monoclinic MoP2 (#12); PET-OMAD-S (machine-learned potential); volume 14 Å³/atom
Sn2WMoSe8 (P3m1); r²SCAN+rVV10; formation energy -0.3 eV/atom